First-principles data

| crystal | space group | system | theory | remark | result |
|---|---|---|---|---|---|
| cubic magnesium telluride | F$\bar{4}$3m, #216 | Zr on the Mg site (Zr$_{Mg}$), substitution level 1/16 | PBEsol | - | net magnetic moment of the simulation cell (spin only) 2 μ_B; largest local spin magnetic moment μ$_{spin}$ 1.160 μ_B |
| Pt3In7 | Im-3m | V substituting for In (4-fold site), 1 in 28 | HSE06 | doubtful | net magnetic moment of the simulation cell (spin only) 3.128 μ_B |
| orthorhombic Al$_6$AsP$_5$ | C222, #21 | Ge on the Al site (Ge$_{Al}$) (next to 4 P), dopant: Ge, 4.17% | HSEsol | doubtful | net magnetic moment of the simulation cell (spin only) 0.250 μ_B; largest local spin magnetic moment μ$_{spin}$ 0.028 μ_B |
| monoclinic As$_{16}$Cd$_7$Mn | C2, #5 | intermediate pair | r²SCAN | - | net magnetic moment of the simulation cell (spin only) 10 μ_B; largest local spin magnetic moment μ$_{spin}$ 4.469 μ_B; E$_{int}$ of the pair (< 0 for attraction) -0.020 eV |